Simulation summary

When a 2D sheet of LaNdBr4 (C2/m, No. 12) (1-layer) is calculated with LDA, the highest spin magnetic moment among all atomic sites is 3.637 μB.
We ran HSE06@PBE on the (11-20) surface of GeSi2 (P-3m1) (5.8 Å film, hydrogen-capped) and found that its E_vac − E_CBM is 3.05 eV.
We ran SevenNet-l3i5 (machine-learned potential) on a neutral interstitial boron atom in rutile-type rhodium(IV) oxide (24-atom simulation cell, O-rich chemical potentials) and found that its defect formation energy is -3.32 eV.
When a neutral zinc vacancy (site 1 of 2) in Zn2HgCd3Se6 (P3m1, No. 156) (36 atoms per supercell) is calculated with PBE (remark: doubtful: the moment doesn't fit the electron count, so bands are partly filled on this k-mesh), the total spin moment per cell is 0.847 μB and the highest spin magnetic moment among all atomic sites is 0.081 μB.
We ran HSE03 on a ZnGaScO4(11-20) slab (R3m, No. 160) (film thickness 6.5 Å) and found that its E_vac − E_CBM is 2.94 eV.
We ran PBEsol on Ga5N2Sb3 (C2, No. 5) and found that its Sb–neighbour distance averaged over the 4 closest atoms is 2.635 Å.
When a neutral sulfur vacancy (next to 2 Sn and 1 Ti) in Sn2TiHfS8 (C2/m, No. 12) (relative to the pure elements, supercell of 24 atoms) is calculated with MACE-MPA-0 (machine-learned potential), the defect formation energy is 0.94 eV.
We ran PBE0 on a carbon-on-nitrogen substitution (next to 6 Sc) in Sc4YN5 (C2/m, No. 12) (1/15 substitution) and found that its computed maximum bandgap in the neighbourhood of the Fermi energy is 0.547 eV and its computed HOMO-LUMO energy gap ΔEHL is 0.000 eV.
We ran WC on a 2D sheet of CdCl2-type cobaltous chloride (1-layer) and found that its magnetic moment is 1.00 μ_B/atom.
We ran PBE on Bi2Na2S3O (Imm2, No. 44) (remark: doubtful: the gap is so narrow that the bands may be inverted) and found that its electron effective mass m* is 0.54 m0.
When NbTaAg2O6 (C2, No. 5) is calculated with SevenNet-0 (machine-learned potential), the compression modulus is 57 GPa.
When ZnMgSiGeO6 (R3, No. 146) is calculated with rigid-ion Morse (force field), the elastic-constant Debye temperature TD is 665.4 K.
When a gallium monophosphide(110) slab (film thickness 13.6 Å) is calculated with rSCAN (remark: doubtful: it includes the strain energy of another functional's geometry), the surface energy γ is 0.91 J/m². When the (110) surface of GaP (F-43m) is measured, the surface energy is 1.5 J/m² (single crystal, (110) face, indentation bend fracture).
We ran PBE on a PdFeSi2(001) slab (P2_1, No. 4) (film thickness 18.7 Å) (remark: doubtful) and found that its mean nearest-neighbour distance is 2.361 Å, its slab thickness d between the centres of the outermost atoms is 17.46 Å and its minimum interatomic distance is 2.291 Å.
When Ta2ScYO8 (P2, No. 3) is calculated with PBE (remark: doubtful), the hole effective mass mh* harmonically averaged over directions is 2.778 m0.
When a NbScSi2(100) slab (Pmn2_1, No. 31) (film thickness 3.7 Å) is calculated with PBE (remark: doubtful: the gap is so narrow that the bands may be crossed or inverted), the computed bandgap is 0.02 eV.
When a WTa2CN2(010) slab (Amm2, No. 38) (film thickness 13.8 Å) is calculated with PBEsol, the E_vac − EF is 4.49 eV.
When a D0a Ni3Nb(100) slab (film thickness 6.4 Å) is calculated with r²SCAN, the E_vac − EF is 4.73 eV.
We ran PBE on the (010) surface of WMo3N2 (Imm2) (6.4 Å film) and found that its computed bandgap is 0.00 eV.
We ran PBE on an In2CS(11-20) slab (R3m, No. 160) (film thickness 5.8 Å) and found that its E_vac − E_CBM is 4.36 eV.
We ran r²SCAN on SnMn6MgGe5 (P-6m2, No. 187) and found that its volume per atom is 15.0 A^3/atom.
When a neutral germanium vacancy in NiPdGe (P4/nmm, No. 129) (24 atoms per supercell) is calculated with PW91, the D(E) averaged from about 0.4 eV below to about 0.4 eV above EF is 0.399 states/eV per atom.
We ran revTPSS on a neutral hafnium vacancy in HfSTe (P3m1, No. 156) (27 atoms per supercell) and found that its D(E) averaged from about 0.4 eV below to about 0.4 eV above EF is 0.269 states/eV per atom.
When a neutral H interstitial in TaSSe (P63mc) (24-atom cell) is calculated with PBE+D3(BJ), the maximum host-atom displacement is 0.133 Å.